DFT results

- gas-phase insertion pathway from YCl3 + SiF2 to Y(SiClF2)Cl2: ωB97X-D3(BJ) (remark: the bond is only partly broken in the product) distance in the product between the formerly bonded Y and Cl atoms 2.60 Å, product Mayer bond order for the broken yttrium–chlorine bond 0.57, length of the newly formed Y–Si bond in the product 2.81 Å, Y-Si Mayer BO (bond formed, product) 0.67, length of the newly formed Si–Cl bond in the product 2.36 Å, Si-Cl Mayer BO (bond formed, product) 0.62
- gas-phase formation of YHCl2 and SiHCl3 from YCl3 and SiH2Cl2 via ligand exchange: ωB97X-D3(BJ) distance between the Y and Cl atoms of the reacting bond in the first reactant 2.43 Å, Mayer bond order (MBO) of the reactive Y–Cl bond in the first reactant 1.02, Hirshfeld charge of Y in the first reactant 0.87 e, reacting Si-H bond distance in reactant 2 1.47 Å, Si–H Mayer bond order in the second reactant (reacting bond) 0.94, Si Hirshfeld charge (reactant 2) 0.35 e